Computed values

HSE06 gives KNaMnH6 (space group P4/nmm) (remark: doubtful: it includes the strain energy of another functional's geometry) a relative energy vs. F-43m ordering of -9.365 meV/atom.